Simulation summary

formula; symmetry; system; functional; ionization potential [eV]
(110)-oriented monoclinic Ba2TeSe5 surface; Cm; BaSe2 termination above Te, from the bulk band edges; HSE06; 4.6